Simulation summary

Compound, Symmetry, Case, Functional, Remark, Result
tungsten mononitride, Cmcm, -, r²SCAN+D3(BJ)-ATM, -, density of states within about 0.4 eV of the Fermi energy 0.300 states/eV per atom
RuNi8, I4/mmm, "neutral ruthenium antisite on the nickel site (Ru_Ni) (next to 11 Ni and 1 Ru), 27-atom host supercell, Ni-rich regime", MACE-MPA-0 (machine-learned potential), -, ΔE_f 0.0 eV
LaRhGa5, P4/mmm, "neutral lanthanum vacancy (V_La), 28-site supercell, all Δμ = 0 relative to the elemental phases", HSE06, doubtful: it includes the strain energy of another functional's geometry, ΔE_f 3.7 eV
ZrRuIn, -, "(010) film, film thickness ca. 12 Å, Miller indices {001} in the underlying tetragonal lattice, Cd substitution at the outermost In positions", r²SCAN, -, vacuum work function 3.7 eV
NbW2Mo3, Cmmm, -, r²SCAN+rVV10, -, density of states within about 0.4 eV of the Fermi energy 0.444 states/eV per atom
Ga2AlAsSb2, P2, "Ge substituting for Sb (site 3 of 3), 1 in 8", HSE06, -, calculated maximum gap around the Fermi energy 0.891 eV; calculated occupied-unoccupied gap 0.000 eV
AuAsTe4, C2/m, "neutral gold self-interstitial (Au_i), 36-site supercell, all Δμ = 0 relative to the elemental phases", MACE-MPA-0 (machine-learned potential), -, ΔE_f 1.0 eV
AuSb2S2, P21/m, "sheet, 1 layer", rVV10, "doubtful: the k-mesh, or the interpolation on it, may be too coarse", density of states within about 0.2 eV of the Fermi energy 0.251 states/eV per atom
TaWN, P4/nmm, -, r²SCAN, -, second-order elastic constant C33 554.6 GPa; second-order elastic constant C44 162.8 GPa; Hill-averaged Poisson ratio 0.261; polycrystalline longitudinal elastic wave velocity v_l 5.937 km s⁻¹; aggregate shear-wave velocity V_S 3.376 km s⁻¹; Debye temperature Θ_D from the average sound velocity 482.3 K
(100)-oriented LaIrPdGa2 surface, P4/nmm, 8.5 Å thick film, r²SCAN+SOC, -, density of states within about 0.2 eV of the Fermi energy 0.577 states/eV per atom
HgZnTe2, P1, "neutral Hg vacancy (site 2 of 3), 24-atom cell, from the pure elements", HSE06, doubtful: it includes the strain energy of another functional's geometry, ΔE_f 2.2 eV
TaNb2Mo8, C2/m, -, r²SCAN, -, volume 16 Å³ per atom
MnFe2CoNi2, P4mm, "(110) surface, 6.9 Å film", PET-OMat-S (machine-learned potential), -, γ_surf 2.4 J m⁻²
Hf3Sn2S3Se7, P3m1, "sulfur-site antimony (Sb_S) (site 2 of 3), substituted fraction x = 1/9", optB88-vdW, doubtful: it includes the strain energy of another functional's geometry, substitution energy 3.3 eV
Mo2Ru3Si3Ge2, P2/m, "neutral silicon vacancy (V_Si) (next to 2 Ge, 4 Mo, 4 Ru and 4 Si), cell size N_atoms = 30", HISS, -, density of states within about 0.4 eV of the Fermi energy 0.410 states/eV per atom
VPt12Zn3, P4/mmm, -, WC, -, density of states within about 0.4 eV of the Fermi energy 0.771 states/eV per atom
GeSnSeTe, Cm, -, PBEsol, doubtful: the gap is so narrow that the bands may be inverted, effective mass of electrons 0.11 m0
BaMg2Si2, I4/mmm, "barium-site yttrium (Y_Ba), substituted fraction x = 1/5", r²SCAN+SOC, -, density of states within about 0.4 eV of the Fermi energy 0.321 states/eV per atom
Ir3Ni, Fmmm, -, N12, -, density of states within about 0.4 eV of the Fermi energy 1.251 states/eV per atom
CsCl-type RuSi, Pm-3m, "As substituting for Ru, 1 in 16", r²SCAN, -, density of states within about 0.4 eV of the Fermi energy 0.214 states/eV per atom
EuRhSi3, I4mm, "neutral Si vacancy (4-fold site), 25-atom cell", PBEsol, -, average outward displacement of the defect's nearest neighbors -0.030 angstrom; maximum host-atom displacement 0.069 angstrom
SrMgZn, P4/nmm, -, r²SCAN+rVV10+SOC, -, volume 28 Å³ per atom
(001)-oriented Tl2RuCl2Br4 surface, C2/m, 11.6 Å thick film, r²SCAN, -, electron affinity (EA) 5.7 eV
MgCd2Zn3S6, P31m, -, AM05, doubtful: it includes the strain energy of another functional's geometry, ΔH_f -0.7 eV atom⁻¹